Simulation summary

- InCd2AgSe4 (Cm): r2SCAN+rVV10 density 5.67 g/cc, energy above the convex hull of competing phases 21 meV atom⁻¹, cohesive energy (E_coh) 3.00 eV per atom
- alpha-vanadium oxysulfate: Meep, on r2SCAN+U with the gap of HSE06 248 nm extinction ratio as a wire-grid polarizer 0.5 dB, transmission of the wire grid at 248 nm 98 %
- Sn2Ag3Si3P6 (I-43m): r²SCAN B_0 75 GPa
- GaCo4Fe (C2/m): Meep, on r2SCAN 193 nm extinction ratio as a wire-grid polarizer 24.1 dB, transmission of the wire grid at 193 nm 28 %
- SnDySbO6(0001) surface (P312): r²SCAN surface energy 1.42 J m-2
- WCaN3 (C2/m): r²SCAN B_0 125 GPa
- Ga2SiS (I-42d): r²SCAN lattice thermal conductivity along the most conductive direction at 300 K (BTE, r2SCAN) 13.08 W/(m K)
- SbTeSe3 (P21/m): Meep, on r2SCAN+rVV10 248 nm extinction ratio as a wire-grid polarizer 21.6 dB, transmission of the wire grid at 248 nm 45 %
- LaSiH (Cmcm): HSE V/N 17.8 Å3/atom
- Ga3Ag7Li2 (I4/mmm): r²SCAN shear elastic modulus 24 GPa, modulus of elasticity 67 GPa
- Li2GeO3 (lithium metagermanate) (Cmc2_1), temperature: 300: HSE HSE06 BTE lattice thermal conductivity κ_L in the best-conducting direction at 300 K 14.32 W/(m K), directionally averaged lattice thermal conductivity κ_L of the isotopically pure crystal at 300 K from the HSE06 phonon BTE 11.08 W/(m K), relative contribution of four-phonon processes to the scattering of heat-carrying modes at 300 K, from the Boltzmann transport equation with HSE06 6.7 %, Λ at κ_cum/κ_L = 0.5 (HSE06 phonon BTE, 300 K) 45.1 nm, a-axis lattice thermal conductivity at 300 K (BTE, HSE06) 8.03 W/(m K), HSE06 phonon thermal conductivity in the b direction at 300 K from Boltzmann transport theory 10.18 W/(m K)
- alpha-mercuric sulfide: AMSET without the carriers' screening of phonons (r2SCAN's bands fitted to HSE06's, with spin-orbit coupling) electron mobility at 600 K (AMSET) 19 cm²/(V s), maximum n-type power factor at 600 K (AMSET) 6.4 μW/(cm K²), AMSET-predicted Seebeck coefficient α at 600 K for 10¹⁹ cm⁻³ electron doping -305 μV K⁻¹, peak n-type ZT at 600 K with an assumed lattice thermal conductivity 0.25, electron mobility μ_e at 600 K along the second-highest-mobility axis (AMSET) 15 cm²/(V s), Fröhlich scattering rate for electrons in the pristine material at 600 K 211.9 per ps
- 9R-barium ruthenate: r²SCAN density 6.89 g/cc, energy above the convex hull of competing phases -25 meV atom⁻¹, cohesive energy (E_coh) 5.41 eV per atom, electronic DOS g(E_F) 0.19 per eV per atom
- Bi2Y3Te(110) surface (I4/mmm): r²SCAN surface energy 0.49 J m-2
- Ga2SiTe (P-4m2), (101) surface: r²SCAN (remark: may be polar) surface energy 0.79 J m-2
- CuNi9O10 (P-1): r2SCAN+U magnetic moment 0.05 μB per atom